- Sr2GdO4 (Pbam), calculated at 600 K: r²SCAN phonon frequency below which 50% of the heat is carried 59 cm-1, phonon frequency below which 90% of the heat is carried 159 cm-1
- Sr2MgRhO6 (I4/m), calculated at 300 K: r²SCAN phonon frequency below which 50% of the heat is carried 100 cm-1, phonon frequency below which 90% of the heat is carried 543 cm-1
- CNAS (Ca3Al3NbSi2O14), calculated at 300 K: r²SCAN phonon frequency below which 50% of the heat is carried 124 cm-1, phonon frequency below which 90% of the heat is carried 465 cm-1
- Y2CuZnAs2O2 (P-4m2), calculated at 300 K: r²SCAN phonon frequency below which 50% of the heat is carried 82 cm-1, phonon frequency below which 90% of the heat is carried 446 cm-1